Calculated properties

Ti3Zn2In (Cmmm) / MACE-MPA-0 (machine-learned potential) / enthalpy of formation -0.18 eV atom⁻¹
Hg3ZnTe4 (Amm2) / DFT (LDA) / enthalpy of formation -0.20 eV atom⁻¹